Within at 0 K, r²SCAN+rVV10, Ti2Sn3O10 in Cmm2 is found to have a largest clamped electro-optic coefficient of 1.94 pm/V, a largest n³r at constant strain of 21.9 pm/V and a clamped n³r/ε in the optimal direction (ε parallel to the applied field) of 0.44 pm/V.
Within at 0 K, r²SCAN, AgCdAlTe3 in C222 is found to have a largest clamped electro-optic coefficient of 4.96 pm/V, a largest n³r at constant strain of 103.6 pm/V and a clamped n³r/ε in the optimal direction (ε parallel to the applied field) of 10.29 pm/V.
Within at 0 K, the Pockels tensor, monoclinic Tm₄B₆O₁₅ in C2/c is found to have a largest clamped electro-optic coefficient of 0.00 pm/V, a maximum clamped n³r/ε (ε along the applied field) of 0.00 pm/V and a maximum clamped electro-optic figure of merit n³r of 0.0 pm/V.
Within at 0 K, r²SCAN+rVV10, chalcopyrite zinc silicon arsenide is found to have a largest clamped electro-optic coefficient of 2.87 pm/V, a maximum clamped electro-optic figure of merit n³r of 103.6 pm/V and a maximum clamped n³r/ε (ε along the applied field) of 8.30 pm/V.
melilite-type Nd₂Be₂SiO₇ was studied in at 0 K, r²SCAN+rVV10, where its largest clamped electro-optic coefficient equals 0.45 pm/V, its maximum clamped electro-optic figure of merit n³r equals 2.91 pm/V and its clamped n³r/ε in the optimal direction (ε parallel to the applied field) equals 0.29 pm/V.
orthorhombic lithium selenogallate was studied in at 0 K, r²SCAN, where its largest clamped electro-optic coefficient equals 2.39 pm/V, its maximum clamped n³r/ε (ε along the applied field) equals 3.63 pm/V and its maximum clamped electro-optic figure of merit n³r equals 29.7 pm/V.
Nd3AgSiSe7 in P63 was studied in at 0 K, r²SCAN, where its largest clamped electro-optic coefficient equals 0.96 pm/V, its clamped n³r/ε in the optimal direction (ε parallel to the applied field) equals 1.27 pm/V and its largest n³r at constant strain equals 20.5 pm/V.
Within at 0 K, r²SCAN, trigonal ordered Mg₀.₂Zn₀.₈Te in P3m1 is found to have a largest clamped electro-optic coefficient of 3.70 pm/V, a maximum clamped n³r/ε (ε along the applied field) of 7.07 pm/V and a maximum clamped electro-optic figure of merit n³r of 69.0 pm/V.